Simulation summary

[vdW-DF-cx+SOC] TiCrIrZn (space group F-43m), (110) surface, 4.3 Å film: E_vac − E_F = 4.38 eV
[r2SCAN] Fe2Zr3Si4, (010)-oriented film, ~8 Å thick, indexed on the ordered crystal's axes, outermost Fe replaced by Co (remark: doubtful): E_vac − E_F = 4.39 eV
[PBEsol] (110)-oriented Ti2TaFe surface (space group P4/mmm, No. 123), 12.6 Å thick film: E_vac − E_F = 4.34 eV
[HSE06+D3(BJ)] IrNiSe4 (space group C2/m, No. 12), two-dimensional crystal, 2 monolayers: E_vac − E_F = 5.64 eV